- BaF₆MnZn (P312, no. 149): AM05 calculated largest energy gap near the Fermi level 2.205 eV, calculated electronic gap between occupied and empty levels 2.205 eV
- Mg₈Pd₂Sn₃ (Cmmm, no. 65): r2SCAN density of electronic states g(E) within roughly 0.4 eV on either side of the Fermi level 0.302 states/eV per atom
- I₂Mg₂Se, Cl_Se in a sheet, 1 in 9: HSE06 EA 3.13 eV
- foordite tin niobate, (001) facet, 11.1 Å film: r2SCAN+D3(BJ) ionization energy 6.88 eV
- ordered Hf₀.₆Ti₀.₄SSe (Cm, no. 8), sheet, 1 layer: rVV10 EA 5.54 eV
- AgAu₃Sb (C2/c, no. 15): PBEsol (remark: doubtful: the k-mesh, or the interpolation on it, may be too coarse) lattice constant a 5.085 Å, cell parameter along the b axis 14.99 Å, c-axis length 5.057 Å, ∠(a, c) of the conventional cell 107.7 degrees
- CMo₈P₃ (P422, no. 89): r2SCAN calculated bandgap 0.00 eV
- CaSnSr (P31m, no. 157), neutral Srᵢ, 27-atom cell: TM calculated electronic gap between occupied and empty levels 0.000 eV
- Mg₆S₅Se (C2/m, no. 12), (010) facet, 16.6 Å film: SCAN+rVV10 ionization energy 5.21 eV
- Rh₅W (Amm2, no. 38): r2SCAN density of electronic states g(E) within roughly 0.4 eV on either side of the Fermi level 1.008 states/eV per atom
- cadmium metastannate (R3c, no. 161), (11-20) facet, 8.3 Å film: HISS+SOC EA 4.99 eV
- YTaN2O (Pnma): r2SCAN average electron effective mass 0.35 m0